Simulation summary

- amorphous Si3N4 with 4.3 NH2 and 4.3 NH per nm², acetylacetone (enol) adsorbed, 1.16 nm² cell: transition-state theory on HSE06-D3(BJ)//r2SCAN+rVV10 (remark: not checked against measurements; one patch of a glass that a learned potential made; the slab has a lower form) molecular desorption activation energy from the local Arrhenius slope at 250 °C 0.64 eV, log10 of the rate constant for non-dissociative desorption in s⁻¹ at 150 °C 9.7, log10 of the rate constant for non-dissociative desorption in s⁻¹ at 250 °C 11.2, log10 of the rate constant for non-dissociative desorption in s⁻¹ at 350 °C 12.2, log10 of the rate constant for non-dissociative desorption in s⁻¹ at 450 °C 12.9
- a-Al2O3 (7.2 OH/nm²), Mo(CO)6 adsorbed on a full inhibitor layer of HCOOH (bound by HCOOH + OH* → CHO2* + H2O; 4.5 per nm²), less one molecule per cell,, simulation cell cross-section 1.11 nm²: transition-state theory on r2SCAN+rVV10 (remark: not checked against measurements; one patch of a glass that a learned potential made; the slab has a lower form; with estimated vibrations) molecular desorption activation energy from the local Arrhenius slope at 250 °C 0.57 eV, log10 of the frequency factor for molecular desorption in s⁻¹ at 250 °C 16.4, log10 of the rate constant for non-dissociative desorption in s⁻¹ at 150 °C 9.6, log10 of the rate constant for non-dissociative desorption in s⁻¹ at 250 °C 11.0, log10 of the rate constant for non-dissociative desorption in s⁻¹ at 350 °C 11.8
- methylated a-SiO2 representing SiOCH, with surface densities of 2.8 nm⁻² for Si-CH3 and 1.4 nm⁻² for OH, (1,3-cyclohexadiene)(p-cymene)ruthenium adsorbed, simulation cell cross-section 1.45 nm²: transition-state theory on ωB97M-V//r2SCAN+rVV10 (remark: not checked against measurements; one patch of a glass that a learned potential made; the slab may have a lower form) molecular desorption activation energy from the local Arrhenius slope at 250 °C 0.96 eV, log10 of the rate constant for non-dissociative desorption in s⁻¹ at 150 °C 7.6, log10 of the rate constant for non-dissociative desorption in s⁻¹ at 250 °C 9.8, log10 of the rate constant for non-dissociative desorption in s⁻¹ at 350 °C 11.3, log10 of the rate constant for non-dissociative desorption in s⁻¹ at 450 °C 12.3
- bare Cu(111), bis(cyclopentadienyl)ruthenium adsorbed on a full inhibitor layer of aniline (bound by aniline → C6H6N* + ½ H2; 5.4 per nm²), 1.48 nm² cell: transition-state theory on r2SCAN+rVV10 (remark: not checked against measurements; with estimated vibrations) molecular desorption activation energy from the local Arrhenius slope at 250 °C 0.35 eV, log10 of the frequency factor for molecular desorption in s⁻¹ at 250 °C 16.3, log10 of the rate constant for non-dissociative desorption in s⁻¹ at 150 °C 12.2, log10 of the rate constant for non-dissociative desorption in s⁻¹ at 250 °C 13.0
- monoclinic ZrO2(-111), hydroxylated (4.5 bridging OH per nm²), MoO2Cl2 adsorbed on a full inhibitor layer of trimethoxy(propyl)silane (bound by Si(nPr)(OMe)3 + H* → SiC5H13O2* + CH4O; 2.3 per nm²), less one molecule per cell,, simulation cell cross-section 1.33 nm²: transition-state theory on rev-vdW-DF2//r2SCAN+rVV10 (remark: not checked against measurements; with estimated vibrations) molecular desorption activation energy from the local Arrhenius slope at 400 °C 2.01 eV, log10 of the rate constant for non-dissociative desorption in s⁻¹ at 250 °C -0.7, log10 of the rate constant for non-dissociative desorption in s⁻¹ at 400 °C 3.6, log10 of the rate constant for non-dissociative desorption in s⁻¹ at 550 °C 6.4
- amorphous-like RuO2 layer on Ru(0001) with 3.8 surface OH per nm² (modelling Ru's native oxide), MoCl5 adsorbed on a full inhibitor layer of (dimethylamino)trimethylsilane (bound by SiMe3(NMe2) + H* → SiC3H9* + C2H7N; 2.5 per nm²), less one molecule per cell,, simulation cell cross-section 1.57 nm²: transition-state theory on r2SCAN+rVV10 (remark: not checked against measurements; one patch of a glass that a learned potential made; with estimated vibrations) molecular desorption activation energy from the local Arrhenius slope at 400 °C 1.48 eV, log10 of the frequency factor for molecular desorption in s⁻¹ at 400 °C 19.0, log10 of the rate constant for non-dissociative desorption in s⁻¹ at 250 °C 4.8, log10 of the rate constant for non-dissociative desorption in s⁻¹ at 400 °C 7.9, log10 of the rate constant for non-dissociative desorption in s⁻¹ at 550 °C 10.0
- clean W(110) surface, bis(cyclopentadienyl)dimethylhafnium adsorbed on a full inhibitor layer of butanethiol (bound by BuSH → C4H9* + S* + ½ H2; 2.7 per nm²), simulation cell cross-section 1.48 nm²: transition-state theory on rev-vdW-DF2//r2SCAN+rVV10 (remark: not checked against measurements; with estimated vibrations) molecular desorption activation energy from the local Arrhenius slope at 250 °C 0.57 eV, log10 of the rate constant for non-dissociative desorption in s⁻¹ at 150 °C 10.9, log10 of the rate constant for non-dissociative desorption in s⁻¹ at 250 °C 12.3
- clean Ru(0001) surface, tricarbonyl(trimethylenemethane)ruthenium adsorbed on a full inhibitor layer of benzotriazole (bound by benzotriazole → C6H5N3*; 1.9 per nm²), less one molecule per cell,, simulation cell cross-section 1.57 nm²: transition-state theory on optB88-vdW//r2SCAN+rVV10 (remark: not checked against measurements; with estimated vibrations) molecular desorption activation energy from the local Arrhenius slope at 250 °C 2.85 eV, log10 of the rate constant for non-dissociative desorption in s⁻¹ at 150 °C -15.8, log10 of the rate constant for non-dissociative desorption in s⁻¹ at 250 °C -9.2, log10 of the rate constant for non-dissociative desorption in s⁻¹ at 350 °C -4.9